1. Ga dangling bond with two Sb and one O back-bond near the Al₂O₃/Ga-terminated GaSb(001) interface, 0.2 Å into the GaSb from interface 1, the upper cation-terminated (001) face of GaSb against Al2O3, total charge 0, reaction: Ga• + H2 → Ga-H + H: HSE06 hybrid DFT (remark: one path at one site in one model; the released atom ends up bonded, not free; the products have a lower arrangement; not checked against measurements) reverse reaction barrier 0.92 eV, ΔE_rxn 0.42 eV
2. a Si dangling bond (backed by three Si) near the interface of Al2O3 on Si(001), 0.9 Å into the Si from interface 1, the upper (001) face of Si against Al2O3, total charge +1, reaction: Si-H + H on an anion → bare Si + H2: HISS (remark: one path at one site in one model; the end was held apart, and is no minimum; a doubtful saddle; no saddle lies above both ends; the same calculation in HSE06 missed its lab check) reverse reaction barrier 0.00 eV